Calculated properties

With HSE06 (partly with r²SCAN force constants) + T-matrix and Boltzmann transport, we obtain for a hafnium dopant on a germanium site (HfGe) in zinc-blende GeSi (ordered structure, neutral charge state, off-center Hf, defect concentration 1×10²⁰ cm⁻³) (remark: the same calculation in r2SCAN missed its lab check; from a small supercell, whose images affect the defect strongly; the real, disordered material conducts heat much less well) a phonon thermal conductivity at 300 K with mean free paths limited to 20 nm by boundary scattering of 6.88 W/(m K), a phonon thermal conductivity at 300 K with mean free paths limited to 100 nm by boundary scattering of 12.0 W/(m K) and a phonon thermal conductivity at 300 K with mean free paths limited to 1000 nm by boundary scattering of 17.3 W/(m K).
Calculations on MgNiGe in Pnma (averaged over orientations, single crystal with fully diffuse surfaces) with PBEsol + a Boltzmann size-effect model (remark: not checked against measurements; its bulk resistivity comes from a calculation that missed its lab check) yield a resistivity at 295 K for a film thickness of 5 nm of 35.4 uOhm cm, a resistivity at 295 K for a film thickness of 10 nm of 27.5 uOhm cm, a resistivity at 295 K for a film thickness of 20 nm of 23.2 uOhm cm and a resistivity at 295 K for a film thickness of 50 nm of 20.6 uOhm cm.
Calculations on the gas-phase dissociative electron attachment e⁻ + BMe(NMe2)2 → BMe(NMe2)⁻ + NMe2 with ωB97M-V//ωB97X-D3(BJ) (remark: not checked against measurements) yield a thermochemical reaction threshold ΔE(0 K) of 4.78 eV.
With r2SCAN, we obtain for vacant O site near the boundary between non-crystalline Al$_{2}$O$_{3}$ and non-crystalline In$_{3}$GaZn$_{2}$O$_{8}$ (a-In$_{3}$GaZn$_{2}$O$_{8}$ side of interface 1, d = 0.4 Å) (remark: one site in one model; one charge is only metastable; the glass itself may hold the carrier; the same calculation in HSE06 missed its lab check) a thermodynamic transition level ε(+1/0) relative to the valence band maximum of amorphous In$_{3}$GaZn$_{2}$O$_{8}$ of 1.19 eV.
With DD-RSH-CAM, we obtain for an aluminum dopant on a molybdenum site (AlMo) in 2H-MoS$_{2}$ in P6$_{3}$/mmc, No. 194 (remark: this method missed its lab check) a most positive stable charge of 0.00 e.
With scalar-relativistic ωB97M-V, we obtain for a pair of neutral Ge and La atoms in vacuum (head-on impact, CM-frame energies, lowest electronic state obtained) (remark: not checked against measurements) a distance of closest approach r$_{0}$ at E = 1 eV of 1.979 Å, a distance of closest approach r$_{0}$ at E = 3 eV of 1.887 Å, a distance of closest approach r$_{0}$ at E = 10 eV of 1.704 Å, a distance of closest approach r$_{0}$ at E = 30 eV of 1.471 Å, a distance of closest approach r$_{0}$ at E = 100 eV of 1.174 Å and a distance of closest approach r$_{0}$ at E = 300 eV of 0.909 Å.
With PBEsol on HSE06 geometries, we obtain for platinum in an interstitial position (Pt$_{\mathrm{i}}$) in low quartz (SiO$_{2}$) (spin-1/2 center with charge +1 and roughly C2 symmetry) a total net spin on oxygen atoms of 0.28 electrons, a total net spin on platinum atoms of 0.71 electrons and a total net spin on silicon atoms of 0.01 electrons.
With transition-state theory on ωB97M-V//r²SCAN+rVV10, we obtain for the reaction N-H* + AsH3 → N-AsH2* + H2 on a-Si$_{2}$N$_{2}$O surface with 1.7 NH$_{2}$ nm⁻², 3.4 OH nm⁻² and 3.4 NH nm⁻² (1.18 nm² periodic slab, gas held at 10 Pa) (remark: r2SCAN+rVV10 missed its lab check on sticking probabilities; its edge-sharing tetrahedra may be unusually reactive; one patch of a glass that a learned potential made; the slab has a lower form; with estimated vibrations) a log k (base 10, k in s⁻¹) for the surface reaction from the adsorbed state at 250 °C of -11.7.
Calculations on the reactant adduct in the vapor-phase ligand-exchange step SiH3N(CH3)2 + AlCl3 → SiH2ClN(CH3)2 + AlHCl2 (singlet) with ωB97X-D3(BJ) yield a relative entropy at 298 K and 1 bar (vs. separated reactants) of -180.5 J/(mol K), a N···Al separation in the additional bonding contact between the reactants of 1.98 Å, a N-Al MBO (additional reactant–reactant bond) of 0.62 and a Hirshfeld partial charge summed over the first reactant's atoms of 0.31 e.
Calculations on a slab model of the tetragonal ZrO$_{2}$ (101) surface (P42/nmc, free-standing, 6 cation layers) (indexed on a 3.6 × 3.6 × 5.2 Å cell, bare, doped with 1 Ti for Zr per 45 Å² cell, dopants in the second cation layer) with LDA on r²SCAN+rVV10 geometries (remark: not checked against measurements) yield a dopant solution energy (rutile TiO$_{2}$ consumed, monoclinic ZrO$_{2}$ formed) of 0.159 eV per Ti and a change in the vacuum level difference across the slab relative to the undoped slab (surface closer to the dopants minus surface farther away) of -0.01 eV.
Calculations on gaseous AuCl(CO)⁻ (doublet, anion of: carbonylchlorogold) with ωB97X-D3(BJ) yield an Au Hirshfeld charge of 0.01 e, a Cl Hirshfeld charge of -0.53 e, a net Hirshfeld charge on coordinated CO of -0.48 e, a Hirshfeld ρ$_{s}$(Au) of 0.21, a Hirshfeld ρ$_{s}$(Cl) of 0.05 and a Hirshfeld N$_{α}$ − N$_{β}$ for the carbonyl ligand of 0.74.
With CCSD(T)//PBE0-D3(BJ), we obtain for the gas-phase reaction ZnEt2(SMe2) → ZnEt2 + Me2S (remark: not checked against measurements) a bond strength as the dissociation enthalpy at T = 298 K of 30.8 kJ/mol.